DFT results

At the RPBE//r²SCAN+rVV10 level, the reaction N(g) → N(surface) on initially bare Rh(111), after adsorbing 4.0 N per nm² (0.75 nm² cell) (remark: r2SCAN+rVV10 missed its lab check; its electronic state is in doubt; r2SCAN+rVV10's magnetism here may be an artefact) shows a mean reaction energy (from zero up to this coverage) of -5.00 eV. At the PBEsol on HSE06 geometries level, the F–In complex (F_N–In_Ga) in wurtzite gallium nitride (charge +1, spin 1/2, about Cs symmetry, nucleus: Ga with 3 N at 1.90 to 1.91 Å and 1 F at 2.10 Å, 3.33 Å from the atom with the most spin, mean of 2 alike) (remark: this charge is never the stable one) shows a quadrupole coupling eQVzz/h of ⁶⁹Ga of 74.1 MHz and a net spin on the atom (in its Voronoi cell) of 0.043 electrons. According to HSE06 on r²SCAN geometries, an O atom (bonded to 2 In and 2 Zn; 3.26 Å from the defect) at an O vacancy (charge 0; the missing O was bonded to 5 Zn; nearest metals Zn at 1.7 Å, Zn at 1.8 Å, Zn at 2.0 Å, Zn at 2.1 Å and Zn at 2.5 Å) in amorphous In-Zn oxide (In:Zn = 1:2) (remark: such values missed their lab check; a learned potential made the glass; it may ionize in a larger cell) has a quadrupole coupling C_Q of ¹⁷O of -2.24 MHz. At the r²SCAN ΔSCF on r²SCAN+rVV10 geometries level, a Si atom (in H2ISi; bonded to 2 H and I, and to F of the surface) of reacted SiH2I2 (split into FH2ISi (with F from the slab, with no bond to the surface) and I (on Zn)) on fluorinated wurtzite ZnO(10-10) (F coverage 11.9 nm⁻²) (coverage 0.75 per nm²) (remark: not checked against measurements; the surface is metastable, as it has a lower form; other products may be lower) shows a core-level Si 2p3/2 binding-energy shift (relative to Si bonded to 2 H and 2 I in gaseous SiH2I2) of 0.37 eV, an initial-state part of the Si 2p3/2 shift (relative to Si bonded to 2 H and 2 I in gaseous SiH2I2) of 0.71 eV and a final-state (screening) part of the Si 2p3/2 shift (relative to Si bonded to 2 H and 2 I in gaseous SiH2I2) of -0.34 eV.